First-principles data

monoclinic NaLiMgTe2 (Cm) by PET-MAD-S 1.6+D3(BJ) (machine-learned potential) => volume 27.1 Å³/atom